Relaxed structures from a DFT study of a Si vacancy near the interface of Si4O5N2 on Si(001)

They can include metastable forms and reference structures, such as a clean host or a free molecule. Learned potentials proposed many of the starting structures, and made any amorphous part.

A periodic cell (H6N22O54Si153, charge -4), relaxed in r2SCAN:
235
Lattice="11.5491 0 0 0 11.5491 0 -0.5436 -0.5228 28.8671" pbc="T T T"
O 10.912 7.294 0.162
O 0.427 11.347 0.273
O 3.312 11.311 0.322
Si 10.331 11.415 0.514
Si 9.304 3.828 0.592
O 5.145 6.019 0.598
Si 2.195 3.557 0.687
Si 4.569 7.53 0.67
Si 4.952 11.25 0.666
Si 5.192 3.28 0.86
Si 9.479 7.45 1.042
Si 2.276 7.581 1.055
Si 1.857 11.346 1.139
Si 9.575 1.772 1.824
O 5.596 8.085 1.799
Si 9.562 9.594 1.981
Si 5.469 5.238 2.064
Si 1.798 5.515 2.062
Si 5.488 1.455 2.166
Si 1.843 1.82 2.258
Si 9.383 5.504 2.252
Si 5.548 9.657 2.317
Si 1.821 9.425 2.41
Si 7.596 1.728 3.287
Si 7.391 5.595 3.45
Si 7.628 9.64 3.418
Si 11.36 1.87 3.451
Si 11.405 5.546 3.472
Si 3.656 5.551 3.55
Si 11.342 9.438 3.551
Si 3.697 1.737 3.674
Si 3.698 9.537 3.77
Si 7.475 7.602 4.747
Si 7.575 -0.068 4.837
Si 7.472 3.642 4.782
Si 11.37 11.443 4.806
Si 11.427 3.704 4.931
Si 3.697 7.497 4.938
Si 11.39 7.483 4.868
Si 3.702 3.689 4.986
Si 3.644 11.435 5.066
Si 9.475 -0.112 6.21
Si 9.419 3.709 6.178
Si 9.407 7.502 6.151
Si 1.672 -0.115 6.284
Si 5.643 3.753 6.301
Si 1.749 7.428 6.293
Si 5.64 7.462 6.257
Si 5.652 11.421 6.256
Si 1.779 3.798 6.364
Si 1.729 9.449 7.536
Si 9.438 9.46 7.518
Si 1.755 1.803 7.62
Si 5.594 1.784 7.604
Si 9.453 1.794 7.583
Si 9.421 5.617 7.588
Si 5.582 9.446 7.554
Si 5.375 5.626 7.747
Si 2.092 5.657 7.89
Si 7.519 1.763 8.941
Si -0.107 5.63 8.861
Si 7.453 5.616 8.88
Si 3.637 9.393 8.923
Si 7.515 9.461 8.903
Si 11.365 9.463 8.899
Si -0.17 1.788 8.956
Si 3.676 1.812 8.99
Si 3.652 3.942 10.024
Si 3.621 7.245 9.958
Si 3.657 11.356 10.229
Si -0.172 -0.168 10.294
Si 7.509 -0.173 10.301
Si -0.157 3.719 10.281
Si 7.483 3.698 10.263
Si 7.481 7.541 10.264
Si -0.17 7.552 10.26
Si 1.85 3.644 11.545
Si 5.484 3.678 11.524
Si 1.826 7.532 11.545
Si 5.44 7.627 11.469
Si 5.542 -0.181 11.642
Si 9.426 3.64 11.576
Si 9.439 7.595 11.588
Si 1.777 -0.186 11.663
Si 9.449 -0.165 11.659
Si 9.466 5.605 12.815
Si 5.515 5.687 12.763
Si 1.752 5.571 12.885
Si 1.736 1.766 13.01
Si 5.552 1.771 12.955
Si 9.43 1.758 13.029
Si 1.804 9.416 13.017
Si 5.611 9.459 13.034
Si 9.435 9.478 13.05
Si 7.482 5.764 13.99
Si -0.206 5.432 14.201
Si 7.458 1.706 14.349
Si 3.686 5.659 14.252
Si -0.187 1.694 14.408
Si 3.668 1.8 14.39
Si -0.147 9.412 14.357
Si 3.716 9.444 14.47
Si 7.528 9.618 14.474
Si 7.319 3.847 15.251
Si -0.129 7.356 15.493
Si 7.52 7.54 15.55
Si 3.607 3.796 15.708
Si -0.211 -0.25 15.791
Si 3.739 -0.117 15.777
Si -0.27 3.606 15.795
Si 3.73 7.463 15.825
Si 7.634 -0.032 16.038
Si 9.063 3.857 16.711
Si 9.48 7.082 16.735
Si 5.614 4.434 16.769
Si 5.773 6.787 16.909
Si 1.687 6.867 16.885
Si 1.743 0.164 16.985
H 1.738 1.662 17.049
Si 1.699 4.36 17.024
Si 5.586 -0.055 17.274
N 9.277 5.426 17.398
Si 9.666 -0.035 17.464
O 8.309 2.777 17.787
O 1.376 7.817 18.22
O 5.362 10.109 18.215
O 6.026 3.945 18.338
N 5.652 1.329 18.427
N 9.765 7.632 18.402
O 1.974 3.718 18.543
O 6.273 6.97 18.49
O 9.484 10.251 18.496
O 10.236 1.114 18.553
Si 6.899 2.598 18.582
Si 9.69 6.004 18.919
Si 1.838 -0.06 19.318
Si 9.387 8.932 19.408
O 11.114 5.435 19.462
Si 4.423 9.937 19.543
N 3.551 -0.11 19.625
O 3.41 8.662 19.577
Si 1.799 8.364 19.664
Si 4.539 1.311 19.774
Si 7.129 7.057 19.855
Si 10.87 1.316 20.035
N 1.046 1.483 19.952
Si 1.919 3.035 20.007
N 7.797 8.657 20.012
N 1.177 9.981 20.037
O 7.398 2.315 20.1
N 8.48 5.923 20.114
N 3.481 2.521 20.566
O 1.346 7.097 20.678
O 7.557 -0.31 20.819
Si 0.436 5.695 20.805
O 10.364 9.019 20.769
O 5.405 9.7 20.814
O 10.615 -0.003 20.938
O 10.154 2.496 20.909
H 6.148 6.831 20.921
O 1.32 4.29 20.971
Si 7.011 9.733 21.061
Si 7.043 1.182 21.22
Si -0.1 10.184 21.168
N 5.364 1.151 21.341
Si 9.006 5.647 21.715
N 10.742 5.863 22.029
H 2.891 0.518 22.087
Si 3.874 1.604 22.06
O 8.619 4.157 22.22
Si 9.247 2.672 22.26
O 7.988 1.653 22.45
O 8.094 6.687 22.562
O 7.308 9.262 22.602
O 0.554 10.352 22.664
Si 7.225 7.811 23.321
O 5.636 7.422 23.377
O 3.948 2.038 23.637
O 10.156 2.458 23.573
H 1.254 4.735 23.731
Si 10.95 6.159 23.716
O 10.796 7.748 24.061
Si 1.008 10.886 24.152
H 7.073 4.38 24.347
N 0.852 5.46 24.31
O 3.228 8.084 24.339
O 2.512 -0.063 24.371
O 9.639 5.539 24.464
O 0.048 0.554 24.599
Si 4.709 7.51 24.704
Si 3.586 1.042 24.918
Si 10.485 1.671 24.944
N 7.829 7.751 24.923
N 0.876 9.483 25.121
N 7.105 4.955 25.176
Si 8.379 6.09 25.333
Si 10.901 8.753 25.34
O 4.914 0.267 25.423
O 4.603 6.023 25.381
O 9.786 9.915 25.417
Si 2.196 8.502 25.547
O 9.208 0.916 25.593
N 5.373 8.621 25.831
O 11.016 2.775 25.983
Si 1.342 5.543 25.971
Si 7.054 8.831 26.048
N 7.271 10.554 26.029
O 3.032 1.961 26.127
Si 5.733 5.139 26.189
O 1.806 7.074 26.208
Si 8.903 11.012 26.253
O 2.476 4.466 26.387
O 2.96 9.39 26.642
Si 5.925 -0.085 26.674
O 10.879 7.906 26.707
N 5.096 3.67 26.805
N 8.867 6.162 26.95
Si 3.401 3.288 27.039
N -0.004 5.251 27.002
Si 4.445 9.1 27.195
O 6.479 1.302 27.298
Si -0.394 3.608 27.366
O 6.301 6.042 27.419
Si 10.457 6.508 27.437
O 7.457 8.379 27.556
O 9.255 11.005 27.827
N 5.098 10.533 27.89
Si 6.073 2.75 27.964
Si 7.633 6.795 27.982
O 0.734 2.839 28.205
O 4.339 7.859 28.198
O 9.876 3.589 28.307
O 7.441 3.44 28.473
H 1.224 7.286 28.555
N 3.189 2.983 28.738

A periodic cell (H6N22O54Si153, net moment 2 μB), relaxed in r2SCAN:
235
Lattice="11.5491 0 0 0 11.5491 0 -0.5436 -0.5228 28.8671" pbc="T T T"
O 10.932 7.277 0.166
O 0.422 11.318 0.308
O 3.325 11.294 0.339
Si 10.328 11.391 0.515
Si 9.328 3.816 0.595
O 5.167 6.003 0.603
Si 4.968 11.231 0.639
Si 2.21 3.538 0.666
Si 4.593 7.516 0.662
Si 5.203 3.26 0.839
Si 9.494 7.428 1.015
Si 2.295 7.564 1.029
Si 1.868 11.322 1.134
Si 9.602 1.747 1.847
O 5.584 8.051 1.842
Si 5.492 5.213 2.047
Si 1.818 5.502 2.039
Si 9.584 9.555 1.985
Si 5.504 1.432 2.152
Si 1.863 1.798 2.246
Si 9.412 5.498 2.248
Si 5.561 9.639 2.299
Si 1.845 9.396 2.396
Si 7.607 1.677 3.28
Si 7.415 5.574 3.428
Si 7.643 9.622 3.406
Si 11.403 1.795 3.46
Si 3.674 5.534 3.523
Si 11.438 5.531 3.455
Si 11.372 9.42 3.541
Si 3.715 1.685 3.654
Si 3.716 9.534 3.756
Si 7.521 3.611 4.736
Si 7.527 7.582 4.719
Si 11.402 7.474 4.849
Si 7.609 11.44 4.849
Si 3.715 3.654 4.927
Si 11.399 3.662 4.873
Si 3.73 7.484 4.897
Si 11.447 11.375 4.863
Si 3.673 11.405 5.084
Si 9.44 7.514 6.148
Si 1.762 3.62 6.249
Si 5.665 3.626 6.212
Si 9.431 3.68 6.171
Si 1.786 7.496 6.239
Si 5.673 7.53 6.205
Si 9.519 11.425 6.206
Si 5.676 11.374 6.266
Si 1.767 11.301 6.386
Si 5.669 5.585 7.541
Si 9.428 5.614 7.547
Si 9.527 9.467 7.51
Si 1.741 1.723 7.636
Si 5.636 1.735 7.607
Si 9.469 1.778 7.581
Si 1.747 5.575 7.586
Si 5.668 9.427 7.622
Si 1.903 9.316 7.756
Si 3.713 5.504 8.848
Si 3.689 1.68 8.933
Si 7.537 5.638 8.949
Si 11.355 5.617 8.935
Si -0.126 9.464 8.931
Si 7.625 9.503 8.898
Si 7.547 1.764 8.95
Si 11.373 1.764 8.972
Si 3.911 9.232 9.232
Si -0.162 -0.17 10.328
Si 7.535 -0.148 10.324
Si 3.669 3.627 10.256
Si -0.19 3.688 10.301
Si 7.506 3.696 10.274
Si 7.471 7.612 10.257
Si 11.332 7.575 10.282
Si 3.694 11.321 10.327
Si 5.346 7.874 11.306
Si 1.753 3.666 11.635
Si 5.57 3.749 11.615
Si 9.415 3.662 11.617
Si 9.401 7.623 11.627
Si 1.773 -0.164 11.698
Si 5.581 -0.078 11.685
Si 9.457 -0.136 11.688
Si 1.628 7.577 11.725
Si 5.379 5.866 12.658
Si 9.41 5.639 12.837
Si 5.553 1.839 13.025
Si 1.7 5.599 12.96
Si 5.566 9.557 13.046
Si 1.732 1.77 13.061
Si 9.423 1.785 13.057
Si 1.769 9.484 13.097
Si 9.418 9.512 13.07
Si 7.38 5.875 13.93
Si 11.269 5.464 14.245
Si 3.652 5.727 14.271
Si -0.206 1.733 14.438
Si 3.657 1.848 14.434
Si 7.46 1.788 14.386
Si -0.195 9.448 14.41
Si 3.693 9.489 14.51
Si 7.509 9.65 14.482
Si 7.257 3.956 15.225
Si -0.157 7.389 15.52
Si 7.483 7.579 15.559
Si 3.583 3.856 15.718
Si -0.22 -0.204 15.817
Si 3.713 -0.075 15.804
Si 11.242 3.641 15.822
Si 3.705 7.509 15.86
Si 7.586 0.02 16.035
Si 9.015 3.916 16.694
Si 5.582 4.49 16.79
Si 9.448 7.113 16.757
Si 5.75 6.836 16.943
Si 1.655 6.91 16.917
Si 1.724 0.196 17.017
H 1.711 1.696 17.03
Si 1.669 4.402 17.05
Si 5.553 -0.019 17.298
N 9.254 5.461 17.399
Si 9.645 -0.003 17.481
O 8.247 2.79 17.695
O 1.345 7.875 18.22
O 5.35 10.136 18.207
O 6.013 3.981 18.33
N 5.617 1.373 18.407
N 9.734 7.665 18.397
O 10.194 1.154 18.545
O 1.968 3.729 18.529
O 6.271 7.005 18.498
O 9.437 10.267 18.462
Si 6.873 2.621 18.57
Si 9.678 6.036 18.933
Si 1.826 -0.033 19.352
O 11.115 5.479 19.442
Si 9.359 8.963 19.416
Si 4.412 9.962 19.548
N 3.542 -0.081 19.608
O 3.399 8.689 19.551
Si 1.79 8.398 19.678
Si 4.519 1.347 19.778
N 1.026 1.509 19.937
Si 7.119 7.078 19.882
Si 10.849 1.345 20.038
Si 1.905 3.06 20.013
N 7.778 8.681 20.021
N 1.169 10.012 20.049
O 7.412 2.318 20.06
N 8.471 5.942 20.118
N 3.464 2.546 20.564
O 1.343 7.124 20.669
O 7.545 -0.291 20.808
Si 0.429 5.725 20.802
O 10.354 9.046 20.752
O 5.391 9.726 20.815
O 10.595 0.016 20.916
O 10.144 2.527 20.906
H 6.125 6.84 20.93
O 1.308 4.317 20.952
Si 6.995 9.758 21.078
Si 7.042 1.206 21.207
Si -0.117 10.21 21.178
N 5.361 1.191 21.321
Si 9.007 5.665 21.724
N 10.743 5.883 22.024
H 2.897 0.539 22.081
Si 3.875 1.63 22.067
O 8.616 4.177 22.226
Si 9.243 2.693 22.269
O 7.979 1.68 22.435
O 8.099 6.716 22.555
O 7.295 9.284 22.613
O 0.531 10.372 22.669
Si 7.228 7.827 23.327
O 5.645 7.422 23.38
O 3.96 2.045 23.644
O 10.152 2.453 23.575
H 1.252 4.72 23.733
Si 10.962 6.163 23.716
O 10.807 7.747 24.075
Si 1.01 10.892 24.159
H 7.075 4.387 24.341
N 0.861 5.455 24.308
O 3.237 8.087 24.345
O 2.519 -0.064 24.364
O 9.648 5.538 24.457
O 0.055 0.559 24.616
Si 4.715 7.506 24.702
Si 3.592 1.037 24.914
Si 10.487 1.67 24.947
N 7.841 7.752 24.928
N 0.887 9.486 25.127
N 7.117 4.951 25.179
Si 8.39 6.088 25.323
Si 10.915 8.755 25.349
O 4.921 0.263 25.427
O 4.609 6.023 25.392
O 9.799 9.915 25.442
Si 2.203 8.499 25.548
O 9.218 0.921 25.621
N 5.385 8.614 25.835
O 11.017 2.781 25.983
Si 1.355 5.54 25.965
N 7.282 10.55 26.038
O 3.044 1.95 26.133
Si 7.066 8.828 26.051
Si 5.744 5.14 26.183
O 1.813 7.07 26.213
Si 8.911 11.012 26.259
O 2.487 4.464 26.401
Si 5.938 -0.087 26.662
O 10.894 7.91 26.724
O 2.963 9.371 26.666
N 5.112 3.667 26.813
N 8.881 6.154 26.948
Si 3.415 3.281 27.022
N 0.013 5.246 27.011
Si 4.458 9.094 27.185
O 6.498 1.292 27.309
Si -0.385 3.607 27.357
O 6.308 6.025 27.435
Si 10.472 6.505 27.427
O 7.464 8.375 27.567
Si 6.091 2.741 27.949
N 5.109 10.53 27.891
O 9.243 10.998 27.852
Si 7.641 6.789 27.961
O 0.731 2.823 28.214
O 4.382 7.877 28.23
O 9.895 3.579 28.326
O 7.445 3.416 28.524
H 1.23 7.285 28.541
N 3.201 2.967 28.738

A periodic cell (H6N22O54Si153, charge +1, net moment 1 μB), relaxed in r2SCAN:
235
Lattice="11.5491 0 0 0 11.5491 0 -0.5436 -0.5228 28.8671" pbc="T T T"
O 10.923 7.268 0.167
O 0.41 11.312 0.32
O 3.317 11.292 0.352
Si 10.316 11.389 0.513
Si 9.316 3.814 0.587
O 5.16 5.993 0.603
Si 4.962 11.224 0.636
Si 2.2 3.528 0.665
Si 4.587 7.506 0.659
Si 5.195 3.25 0.832
Si 9.481 7.418 1.008
Si 2.286 7.552 1.023
Si 1.857 11.313 1.14
Si 9.588 1.749 1.847
O 5.569 8.036 1.849
Si 5.481 5.2 2.043
Si 1.808 5.493 2.04
Si 9.569 9.544 1.977
Si 5.498 1.426 2.15
Si 9.399 5.489 2.244
Si 1.849 1.79 2.256
Si 5.55 9.627 2.296
Si 1.834 9.38 2.395
Si 7.598 1.672 3.284
Si 7.404 5.56 3.425
Si 7.632 9.609 3.402
Si 11.38 1.794 3.462
Si 3.664 5.52 3.521
Si 11.422 5.518 3.451
Si 11.354 9.409 3.532
Si 3.711 1.676 3.65
Si 3.705 9.521 3.752
Si 7.511 3.605 4.745
Si 7.511 7.565 4.713
Si 11.387 7.46 4.841
Si 7.595 11.427 4.844
Si 3.714 3.642 4.926
Si 11.403 3.661 4.885
Si 3.716 7.47 4.891
Si 11.41 11.363 4.852
Si 3.661 11.395 5.074
Si 9.418 7.498 6.146
Si 5.658 3.614 6.226
Si 9.427 3.652 6.173
Si 1.767 7.483 6.227
Si 5.659 7.503 6.2
Si 9.488 11.403 6.221
Si 1.771 3.622 6.262
Si 1.729 11.323 6.34
Si 5.668 11.362 6.253
Si 9.457 5.598 7.54
Si 9.496 9.428 7.534
Si 1.736 1.712 7.631
Si 5.631 1.711 7.608
Si 9.465 1.758 7.591
Si 1.769 5.574 7.6
Si 5.647 5.571 7.556
Si 5.632 9.408 7.592
Si 1.833 9.351 7.673
Si 3.686 1.635 8.93
Si 7.535 5.561 8.943
Si 11.373 5.597 8.943
Si -0.147 9.458 8.935
Si 7.545 9.491 8.935
Si 7.54 1.733 8.953
Si 11.374 1.75 8.973
Si 3.714 5.522 8.95
Si 3.8 9.275 9.099
Si 7.792 7.537 10.144
Si -0.154 -0.179 10.333
Si 3.663 3.559 10.251
Si 7.504 3.647 10.298
Si -0.181 3.669 10.308
Si -0.103 7.558 10.272
Si 3.69 11.286 10.329
Si 7.544 -0.162 10.35
Si 3.887 7.263 10.554
Si 1.758 3.635 11.646
Si 5.551 3.748 11.616
Si 9.425 3.653 11.622
Si 1.779 -0.192 11.708
Si 5.587 -0.132 11.688
Si 9.474 -0.138 11.699
Si 1.797 7.511 11.702
Si 9.526 7.62 11.681
Si 5.303 5.965 12.487
Si 9.405 5.623 12.854
Si 5.557 1.818 13.024
Si 1.678 5.559 12.989
Si 1.736 1.744 13.072
Si 9.432 1.784 13.068
Si 1.82 9.448 13.093
Si 9.458 9.534 13.103
Si 5.663 9.689 13.26
Si 7.321 5.947 13.845
Si 3.664 5.746 14.241
Si 11.259 5.449 14.272
Si -0.197 1.72 14.449
Si 3.666 1.843 14.437
Si 7.466 1.813 14.389
Si -0.139 9.441 14.413
Si 3.705 9.494 14.556
Si 7.594 9.72 14.585
Si 7.242 4.014 15.174
Si -0.15 7.386 15.528
Si 7.483 7.593 15.543
Si 3.601 3.869 15.697
Si -0.198 -0.215 15.827
Si 3.722 -0.057 15.83
Si 11.245 3.63 15.833
Si 3.712 7.503 15.867
Si 7.633 0.087 16.089
Si 9.009 3.939 16.668
Si 5.59 4.511 16.779
Si 9.446 7.118 16.75
Si 1.659 6.91 16.925
Si 5.76 6.853 16.943
Si 1.73 0.22 17.034
H 1.699 1.718 17.025
Si 1.681 4.405 17.052
Si 5.571 0 17.314
N 9.261 5.469 17.391
Si 9.667 0.021 17.5
O 8.233 2.81 17.649
O 1.358 7.886 18.217
O 5.37 10.154 18.215
O 6.025 4.002 18.313
N 5.616 1.4 18.404
N 9.725 7.679 18.385
O 10.218 1.184 18.547
O 1.997 3.73 18.523
O 6.284 7.022 18.491
O 9.446 10.286 18.468
Si 6.878 2.639 18.559
Si 9.681 6.049 18.928
Si 1.839 -0.017 19.367
O 11.123 5.504 19.433
Si 9.361 8.976 19.415
O 3.41 8.705 19.542
N 3.556 -0.065 19.608
Si 4.424 9.978 19.554
Si 1.802 8.412 19.678
Si 4.526 1.367 19.782
N 1.042 1.524 19.947
Si 7.125 7.091 19.883
Si 10.866 1.363 20.049
O 7.436 2.324 20.038
Si 1.92 3.075 20.017
N 7.783 8.693 20.022
N 1.18 10.025 20.049
N 8.476 5.952 20.112
N 3.476 2.563 20.572
O 1.351 7.14 20.666
O 10.363 9.054 20.742
O 7.555 -0.281 20.803
Si 0.435 5.743 20.799
O 5.398 9.739 20.822
O 10.605 0.026 20.911
O 10.161 2.544 20.911
O 1.315 4.336 20.94
H 6.124 6.85 20.922
Si 7.003 9.771 21.083
Si 7.058 1.219 21.196
Si -0.111 10.218 21.177
N 5.378 1.213 21.317
Si 9.011 5.676 21.721
N 10.747 5.895 22.019
H 2.921 0.543 22.079
Si 3.892 1.641 22.072
O 8.62 4.189 22.221
Si 9.253 2.707 22.271
O 7.991 1.692 22.425
O 8.099 6.728 22.546
O 7.302 9.294 22.617
O 0.532 10.372 22.668
Si 7.228 7.835 23.326
O 5.644 7.43 23.376
O 10.155 2.464 23.58
O 3.969 2.048 23.651
H 1.244 4.715 23.736
Si 10.961 6.167 23.715
O 10.805 7.749 24.08
Si 1.008 10.892 24.16
H 7.068 4.387 24.335
N 0.857 5.454 24.308
O 3.232 8.088 24.345
O 2.516 -0.062 24.36
O 9.643 5.539 24.449
O 0.049 0.557 24.614
Si 4.711 7.507 24.697
Si 3.589 1.036 24.914
Si 10.484 1.67 24.946
N 7.838 7.751 24.928
N 0.884 9.488 25.13
N 7.112 4.948 25.175
Si 8.386 6.085 25.317
O 4.914 0.258 25.431
O 4.604 6.021 25.384
Si 10.912 8.755 25.354
O 9.794 9.914 25.449
Si 2.198 8.498 25.548
O 9.212 0.922 25.619
N 5.382 8.61 25.837
O 11.015 2.776 25.987
Si 1.35 5.539 25.964
N 7.278 10.546 26.042
O 3.036 1.946 26.134
Si 7.064 8.825 26.051
Si 5.737 5.137 26.175
O 1.807 7.069 26.215
Si 8.905 11.014 26.257
O 2.479 4.462 26.407
Si 5.933 -0.091 26.663
O 10.888 7.91 26.73
O 2.958 9.365 26.671
N 5.103 3.665 26.811
N 8.875 6.149 26.944
Si 3.407 3.277 27.018
N 0.008 5.244 27.014
Si 4.454 9.088 27.184
O 6.494 1.287 27.312
Si -0.392 3.605 27.357
O 6.298 6.019 27.432
Si 10.465 6.502 27.425
O 7.459 8.37 27.569
Si 6.083 2.738 27.94
N 5.103 10.525 27.894
O 9.235 11.006 27.854
Si 7.633 6.782 27.953
O 0.715 2.816 28.222
O 4.379 7.875 28.238
O 9.886 3.576 28.326
O 7.431 3.417 28.524
H 1.218 7.273 28.538
N 3.19 2.959 28.739

A periodic cell (H6N22O54Si153, charge -1, net moment 1 μB), relaxed in r2SCAN:
235
Lattice="11.5491 0 0 0 11.5491 0 -0.5436 -0.5228 28.8671" pbc="T T T"
O 10.918 7.274 0.165
O 0.41 11.322 0.314
O 3.316 11.291 0.343
Si 10.314 11.395 0.519
Si 9.311 3.816 0.585
O 5.16 6 0.603
Si 4.96 11.229 0.649
Si 2.204 3.532 0.67
Si 4.583 7.512 0.666
Si 5.203 3.259 0.84
Si 9.477 7.422 1.018
Si 2.284 7.558 1.042
Si 1.858 11.321 1.143
Si 9.578 1.759 1.835
O 5.585 8.052 1.831
Si 1.805 5.492 2.047
Si 9.559 9.552 1.976
Si 5.481 5.21 2.052
Si 5.506 1.433 2.153
Si 9.39 5.487 2.245
Si 1.854 1.796 2.257
Si 5.551 9.635 2.307
Si 1.827 9.395 2.405
Si 7.603 1.677 3.3
Si 11.368 1.814 3.445
Si 7.402 5.564 3.441
Si 7.63 9.616 3.418
Si 3.665 5.527 3.528
Si 11.412 5.52 3.453
Si 11.34 9.417 3.533
Si 3.721 1.686 3.656
Si 3.705 9.529 3.761
Si 7.509 7.57 4.732
Si 7.51 3.61 4.769
Si 11.368 7.463 4.836
Si 11.368 11.395 4.823
Si 3.724 3.651 4.94
Si 11.395 3.663 4.889
Si 3.715 7.477 4.901
Si 7.592 11.431 4.866
Si 3.667 11.408 5.082
Si 9.431 3.664 6.199
Si 1.746 7.502 6.208
Si 5.657 7.522 6.216
Si 9.421 7.497 6.164
Si 1.773 3.637 6.262
Si 5.658 3.636 6.259
Si 1.687 11.357 6.275
Si 5.67 11.351 6.283
Si 9.484 11.391 6.253
Si 1.712 1.71 7.61
Si 5.612 1.715 7.622
Si 9.438 1.761 7.619
Si 1.788 5.595 7.593
Si 5.656 5.604 7.595
Si 9.444 5.601 7.574
Si 1.817 9.415 7.596
Si 5.582 9.404 7.642
Si 9.471 9.415 7.58
Si 3.647 1.592 8.92
Si -0.148 5.591 8.938
Si -0.11 9.418 8.925
Si 11.364 1.734 8.982
Si 7.506 1.759 8.998
Si 3.714 5.616 8.953
Si 7.557 5.625 8.981
Si 3.681 9.122 9.036
Si 7.537 9.443 8.967
Si 3.585 3.568 10.167
Si 7.535 -0.18 10.345
Si 7.433 3.709 10.329
Si 11.337 3.662 10.311
Si 0.109 7.52 10.295
Si 3.682 11.178 10.256
Si -0.143 11.332 10.325
Si 7.69 7.546 10.361
Si 9.384 3.672 11.631
Si 5.406 3.8 11.586
Si 9.701 7.602 11.614
Si 5.567 -0.185 11.667
Si 9.479 -0.158 11.688
Si 1.728 3.601 11.653
Si 2.057 7.318 11.731
Si 1.809 11.281 11.686
Si 4.38 6.034 12.071
Si 6.218 7.419 12.219
Si 9.46 5.652 12.857
Si 1.728 1.682 13.05
Si 5.505 1.819 12.968
Si 9.419 1.776 13.047
Si 1.575 5.48 13.083
Si 1.916 9.345 13.052
Si 9.526 9.495 13.079
Si 5.74 9.545 13.201
Si 7.428 6.093 13.855
Si 7.432 1.853 14.338
Si 11.202 5.377 14.33
Si 3.572 5.698 14.286
Si -0.209 1.686 14.436
Si 3.654 1.81 14.425
Si -0.065 9.389 14.374
Si 3.773 9.46 14.539
Si 7.657 9.738 14.58
Si 7.232 4.079 15.112
Si -0.122 7.351 15.52
Si 7.551 7.65 15.621
Si 3.595 3.821 15.709
Si -0.178 -0.263 15.803
Si 3.741 -0.095 15.809
Si 11.224 3.571 15.865
Si 3.72 7.489 15.872
Si 7.64 0.115 16.056
Si 8.992 3.945 16.64
Si 5.587 4.512 16.749
Si 9.494 7.127 16.773
Si 1.683 6.883 16.923
Si 5.775 6.852 16.935
Si 1.748 0.187 17.013
H 1.736 1.686 17.034
Si 1.684 4.373 17.05
Si 5.58 -0.01 17.294
N 9.269 5.465 17.395
Si 9.674 -0.006 17.472
O 8.213 2.808 17.619
O 1.356 7.851 18.228
O 5.38 10.15 18.218
O 6.022 4 18.293
N 5.612 1.39 18.398
N 9.776 7.657 18.424
O 10.218 1.159 18.535
Si 6.869 2.636 18.534
O 1.992 3.725 18.543
O 6.262 6.994 18.509
O 9.448 10.268 18.464
Si 9.691 6.022 18.934
Si 1.841 -0.036 19.346
Si 9.376 8.962 19.418
O 11.122 5.455 19.453
O 3.409 8.695 19.549
Si 4.427 9.966 19.546
N 3.556 -0.081 19.614
Si 1.8 8.393 19.675
Si 4.527 1.352 19.771
N 1.044 1.506 19.942
Si 7.127 7.074 19.878
Si 10.868 1.349 20.028
O 7.437 2.317 20.016
Si 1.919 3.058 20.022
N 7.79 8.675 20.014
N 1.178 10.009 20.048
N 8.477 5.934 20.116
N 3.476 2.544 20.576
O 1.351 7.122 20.676
O 7.559 -0.295 20.785
Si 0.439 5.72 20.806
O 10.357 9.057 20.765
O 5.402 9.723 20.817
O 10.607 0.024 20.912
O 10.165 2.534 20.896
H 6.141 6.842 20.935
O 1.322 4.315 20.966
Si 7.008 9.756 21.066
Si 7.064 1.209 21.17
Si -0.108 10.216 21.176
N 5.387 1.201 21.307
Si 9.013 5.665 21.721
N 10.748 5.885 22.025
H 2.943 0.515 22.084
Si 3.902 1.622 22.065
O 8.628 4.176 22.224
Si 9.26 2.694 22.256
O 7.998 1.678 22.402
O 8.102 6.713 22.557
O 7.309 9.285 22.604
O 0.536 10.381 22.669
Si 7.232 7.831 23.321
O 5.646 7.433 23.376
O 3.975 2.04 23.644
O 10.158 2.448 23.569
H 1.264 4.736 23.729
Si 10.961 6.165 23.717
O 10.803 7.749 24.075
Si 1.009 10.894 24.161
H 7.072 4.391 24.331
N 0.858 5.457 24.311
O 3.234 8.087 24.342
O 2.517 -0.06 24.364
O 9.647 5.539 24.457
O 0.054 0.558 24.625
Si 4.714 7.508 24.698
Si 3.593 1.038 24.914
Si 10.483 1.671 24.946
N 7.838 7.754 24.925
N 0.884 9.486 25.126
N 7.113 4.952 25.171
Si 8.386 6.088 25.32
O 4.915 0.257 25.431
O 4.606 6.02 25.376
Si 10.911 8.755 25.35
O 9.795 9.916 25.441
Si 2.201 8.5 25.547
O 9.21 0.919 25.61
N 5.381 8.611 25.837
O 11.006 2.783 25.983
Si 1.351 5.542 25.969
N 7.277 10.547 26.039
O 3.038 1.954 26.127
Si 7.062 8.826 26.051
Si 5.738 5.137 26.175
O 1.811 7.072 26.214
Si 8.905 11.013 26.259
O 2.483 4.466 26.402
Si 5.931 -0.092 26.669
O 10.888 7.909 26.724
O 2.962 9.375 26.66
N 5.104 3.666 26.804
N 8.874 6.153 26.944
Si 3.409 3.28 27.025
N 0.007 5.247 27.01
Si 4.453 9.089 27.19
O 6.489 1.29 27.307
Si -0.389 3.607 27.36
O 6.3 6.026 27.422
Si 10.463 6.504 27.43
O 7.46 8.37 27.565
O 9.241 11.005 27.848
Si 6.084 2.743 27.944
N 5.104 10.524 27.896
Si 7.634 6.783 27.961
O 0.731 2.822 28.209
O 4.363 7.866 28.224
O 9.893 3.583 28.328
O 7.443 3.427 28.49
H 1.223 7.272 28.55
N 3.197 2.963 28.737
